Computed values

Sc4Pt3Ga [#166] was studied in WC, where its DOS near EF (about ±0.2 eV) equals 0.622 states/eV per atom.
KTlSe3 [#36] was studied in r2SCAN+SOC, where its electron band mass equals 0.26 m_e.
An antimony substitutional on silicon (Sb_Si) (4-fold site) in Ca2Rh4AlSi3 [#21] (1 in 9) was studied in MS-PBEl, where its DOS near EF (about ±0.4 eV) equals 0.416 states/eV per atom.
A neutral yttrium antisite on the gallium site (Y_Ga) in YGa2AlN4 [#25] (32-atom cell, from the pure elements) was studied in r2SCAN, where its ΔEf equals -1.65 eV.
Nb12Ga6BC5 [P-31m] was studied in optB88-vdW (remark: doubtful: it includes the strain energy of another functional's geometry), where its formation energy from the elements equals -0.57 eV atom⁻¹.
Within vdW-DF-cx, a phosphorus substitutional on selenium (P_Se) (site 5 of 8) in TaSn2PtSe8 [#156] (1 in 32) is found to have a DOS near EF (about ±0.4 eV) of 0.280 states/eV per atom.
Within SevenNet-0 (machine-learned potential), a cobalt substitutional on platinum (Co_Pt) in NbPtSi [#62] (1 in 8) is found to have a substitution energy of 0.34 eV.
The (100) surface of BaScAu [P4/nmm] (12.0 Å film) was studied in MACE-MPA-0 (machine-learned potential), where its E_surf equals 0.55 J/m2.
Within HSEsol, the (11-20) face of KPrS2 [#166] (4.1 Å film) is found to have a net spin moment of 0.50 μ_B/atom.
Within HSE06, a hydrogen substitutional on oxygen (H_O) (site 4 of 4) in NaFeSO4F [#2] (1 in 16) (remark: doubtful: it includes the strain energy of another functional's geometry) is found to have a substitution energy of 4.48 eV.
The (0001) face of Ag2ZrCl6 [#148] (17.5 Å film) was studied in r2SCAN, where its E_surf equals 0.03 J/m2.
TaSe2 [#12] was studied in HSE06+D3(BJ), where its DOS near EF (about ±0.4 eV) equals 0.294 states/eV per atom.
Within PBEsol, a neutral scandium antisite on the platinum site (Sc_Pt) in ScPt2Zn [#194] (32-atom cell) is found to have a DOS near EF (about ±0.4 eV) of 0.460 states/eV per atom.
Within r2SCAN, La4Zn3Ga [R-3m] is found to have a DOS near EF (about ±0.2 eV) of 1.051 states/eV per atom.
The (110) face of Cs2CrF6 [#225] (6.3 Å film) was studied in PBEsol+SOC, where its highest spin moment of any atom equals 1.875 Bohr magnetons and its largest magnitude of the atomic orbital moment μL equals 0.353 Bohr magnetons.
NbWMo2 [#216] was studied in HISS, where its computed band gap equals 0.00 eV.